Simulation summary

chd adsorbed on Al/Ru-terminated RuAl(110), chd: 1,3-cyclohexadiene / rev-vdW-DF2 / closest C(ads)–Ru(surf) contact: 2.23 Å / length of the longest C-C bond within the adsorbed species: 1.54 Å
adsorbed CF on Ru(0001) with preadsorbed N at 5.9 atoms/nm², cell cross-section 1.02 nm^2 / rev-vdW-DF2 / closest C(ads)–Ru(surf) contact: 2.01 Å / carbon–fluorine bond length in the adsorbate: 1.32 Å